Simulation summary

HSE06, as a correction to r2SCAN+rVV10 predicts that the (221) facet of SnCdCu2SeS3 in No. 8 has an ionisation potential at the HSE06 level of 5.76 eV and a depth of the HSE06 conduction band minimum below the vacuum level of 4.60 eV.

HSE06, as a correction to r2SCAN+rVV10 gives the (01-11) surface of Lu2O2S in P-3m1 an ionisation potential at the HSE06 level of 6.11 eV and a depth of the HSE06 conduction band minimum below the vacuum level of 1.91 eV.

HSE06, as a correction to r2SCAN+rVV10 predicts that the (100) facet of spinel CdY2S4 in No. 227 has an ionisation potential at the HSE06 level of 6.29 eV and a depth of the HSE06 conduction band minimum below the vacuum level of 4.19 eV.

HSE06, as a correction to r2SCAN+rVV10 predicts that the (010) facet of ZnBiRbTe3 in No. 63 (remark: about 1.6 eV more on a face of like energy) has an ionisation potential at the HSE06 level of 3.50 eV and an electron affinity χ of the lowest-energy surface calculated with HSE06 of 2.64 eV.